Computed values

| formula | symmetry | case | theory | remark | formation energy [eV] |
|---|---|---|---|---|---|
| Ta-Nb compound Ta₃Nb₅ | P4/mmm | neutral Nb vacancy (V_Nb) (site 2 of 3), Nb-rich case, periodic cell with 32 atoms | HSE06 | doubtful: it includes the strain energy of another functional's geometry | 3.2 |
| CdHgZn₂Se₄ (cadmium mercury zinc selenide) | Pmm2 | neutral Cd vacancy (V_Cd), 32-atom supercell, elemental reference states | r2SCAN | - | 3.4 |